Crystal & Space group & Case & Functional & Remark & Result \\
\hline
RhPt2Ge4 & C2/m, no. 12 & (010) facet, slab thickness = 5.0 Å & WC & - & work function Φ 4.59 eV \\
AlSnO3 & P-31m, no. 162 & - & GGA-PBEsol & - & reciprocal of the direction-averaged inverse hole effective mass 0.481 m_e; Hill-averaged shear modulus GH 46.19 GPa; polycrystalline Young's modulus (Hill) 121.4 GPa; elastic modulus C11 235.7 GPa; elastic modulus C12 78.22 GPa \\
CuCdZn2O4 & P3m1, no. 156 & - & PBEsol+D3(BJ) & - & density of electronic states g(E) within roughly 0.4 eV on either side of the Fermi level 0.491 states/eV per atom; largest atomic spin magnetic moment 0.000 Bohr magnetons \\
Mn2FeAs & F-43m, no. 216 & (110) facet, slab thickness = 6.0 Å & HSE & doubtful & work function Φ 4.20 eV \\
K2N2F & P-1, no. 2 & C incorporated on the N sublattice, 1 of 14 replaced & HISS & doubtful: the cell isn't fully relaxed & density of electronic states g(E) within roughly 0.4 eV on either side of the Fermi level 0.168 states/eV per atom \\
Co2Pd2Ni3 & Imm2, no. 44 & - & SOGGA & - & magnetic moment per atom 0.90 Bohr magnetons per atom \\
PtAg2 & P-3m1, no. 164 & (10-11) facet, slab thickness = 4.6 Å & HISS & - & work function Φ 4.89 eV \\
PbC2N2S2 & C2/c, no. 15 & neutral C vacancy defect, 28-atom supercell & DFT-LDA & - & calculated occupied-unoccupied gap 0.395 eV \\